Calculated properties

Ti(N(CH3)2)4 adsorbed on Si-terminated C54-TiSi2(111) precovered with 5.5 I per nm² (1.82 nm² cell) was studied in rev-vdW-DF2, where its longest Ti-N bond length in the adsorbate equals 1.96 Å and its longest C-N bond length in the adsorbate equals 1.45 Å.
B3-type ZnO:Ge with cation-site occupancies of 4.17% Ge and 4.17% compensating vacancies (fully relaxed, single Zn44Ge2O48 SQS) was studied in PBEsol (remark: not checked against measurements), where its ΔE relative to wurtzite equals 16.7 meV per formula unit.
the reaction Cu(dmap)2* → Cu(CH3N(CH3)CH2CH(CH2)O)(dmap)* + H* on Al-terminated θ-CuAl2(001) precovered with 1.6 dmap per nm² (1.83 nm² cell, dmap: 1-dimethylamino-2-propoxide) was studied in optB88-vdW//rev-vdW-DF2 (remark: the same calculation in rev-vdW-DF2 missed its lab check on clean surfaces' barriers; the surface itself rearranges; the layer rearranges into a higher form than its reference, and a lower one may exist; it binds differently on the clean surface), where its coverage-induced shift of the transition-state energy from its clean-surface value, both relative to the gas phase equals 1.29 eV.
Within HISS, interstitial H in a-InGaZnO4 at a reduced density of 5.53 g/cm³ (model 6 (168 atoms/cell), Fermi level at E_C, reservoir ½H2) (remark: a learned potential made the glass; not checked against measurements) is found to have a formation energy E^f[X^q] of the lowest-energy site, q = +1 of -0.60 eV.